DFT results

We ran DFT (r2SCAN) on the (100) surface of marcasite FeTe2 (space group Pnnm) (ending in half a plane of Fe over Te) and found that its surface relaxation Δz of the outer Fe atoms (relative to the slab center, outward positive) is -0.51 Å.
When Ti₂MoC₃(010) (space group Pnma, orthorhombic) (terminated by Ti₂MoC₃ over Ti₂MoC₃) is calculated with DFT (r2SCAN), the surface relaxation Δz of the outer Ti atoms (relative to the slab center, outward positive) is -0.08 Å, the surface relaxation Δz of the outer Mo atoms (relative to the slab center, outward positive) is -0.17 Å and the surface relaxation Δz of the outer C atoms (relative to the slab center, outward positive) is 0.04 Å.
When the (100) surface of Rb3MnH5 (space group I4/mcm) (ending in Rb over 2 H) is calculated with DFT (r2SCAN), the surface relaxation Δz of the outer Rb atoms (relative to the slab center, outward positive) is -0.37 Å.
When the (102) surface of Ni3Pt (space group P4/mmm) (ending in Ni3Pt over Ni3Pt) is calculated with DFT (r2SCAN), the surface relaxation Δz of the outer Ni atoms (relative to the slab center, outward positive) is -0.07 Å and the surface relaxation Δz of the outer Pt atoms (relative to the slab center, outward positive) is 0.08 Å.
When the (110) surface of AgC₆F₅ ((pentafluorophenyl)silver(I)) (space group Cmcm, orthorhombic) (terminated by F over F, C, CF and C) is calculated with r2SCAN+rVV10, the surface relaxation Δz of the outer F atoms (relative to the slab center, outward positive) is -0.01 Å.
When the (110) surface of CdSO4 (space group Cmcm) (ending in half a plane of Cd over O) is calculated with DFT (r2SCAN), the surface relaxation Δz of the outer Cd atoms (relative to the slab center, outward positive) is -1.02 Å.
We ran DFT (r2SCAN) on the (111) surface of Ba6ZrO8 (space group Fm-3m) (ending in half a plane of Ba over O) and found that its surface relaxation Δz of the outer Ba atoms (relative to the slab center, outward positive) is -0.27 Å.
When CsCoCl₃·2H₂O(001) (space group Pcca, orthorhombic) (terminated by 2 H over 2 Cl) is calculated with r2SCAN+U, the surface relaxation Δz of the outer H atoms (relative to the slab center, outward positive) is 0.02 Å.
We ran DFT (r2SCAN) on Sm(SeO₃)Cl(001) (space group Pnma, orthorhombic) (terminated by OCl over Se) and found that its surface relaxation Δz of the outer Cl atoms (relative to the slab center, outward positive) is 0.30 Å and its surface relaxation Δz of the outer O atoms (relative to the slab center, outward positive) is -0.72 Å.
We ran DFT (r2SCAN) on CuMg₂GaS₄(101) (space group I4̄2m, tetragonal) (terminated by half a plane of Cu over S) and found that its surface relaxation Δz of the outer Cu atoms (relative to the slab center, outward positive) is -0.97 Å.
We ran DFT (r2SCAN) on Ca₇NbSi₂N₉(010) (space group P2₁/m, monoclinic) (terminated by half a plane of Ca over Ca, half a plane of Ca and 2 N) (remark: The ionisation energy lies outside the usual range, so it may be wrong) and found that its surface relaxation Δz of the outer Ca atoms (relative to the slab center, outward positive) is -0.43 Å.
When the (001) surface of bonshtedtite (sodium iron carbonate phosphate) (terminated by NaO over C and O) is calculated with r2SCAN+U, the surface relaxation Δz of the outer O atoms (relative to the slab center, outward positive) is 0.00 Å and the surface relaxation Δz of the outer Na atoms (relative to the slab center, outward positive) is -0.14 Å.